Task: estimate the DFT-r2SCAN result for a neutral missing K atom in potassium hexahydridosilicate (K2SiH6) (P-3m1, #164) (54-atom cell, μ_i = μ_i(pure element)).
Answer: defect formation enthalpy ΔH_f 3.33 eV

Q: What does DFT-HSE06 give for a neutral missing Mg atom (14-fold site) in Ba3SrMg4 (P4/mmm, #123) (32-atom cell, μ_i = μ_i(pure element)) (remark: doubtful: it includes the strain energy of another functional's geometry)?
A: The defect formation enthalpy ΔH_f is 0.58 eV.

Q: What does DFT-PBEsol give for a neutral missing Ti atom (site 2 of 3) in Ti5Ru4Pd (P4/mmm, #123) (40-atom cell, μ_i = μ_i(pure element))?
A: The defect formation enthalpy ΔH_f is 3.42 eV.

Task: estimate the DFT-PBEsol result for a neutral missing Cl atom in FrKCl2 (R-3m, #166) (28-atom cell, μ_i = μ_i(pure element)).
Answer: defect formation enthalpy ΔH_f 4.27 eV